Computed values

crystal	space group	system	functional	specific surface energy [J/m²]
Ti2Ni3Si	P63/mmc	(11-23) surface, no spin	DFT-PBEsol	2.56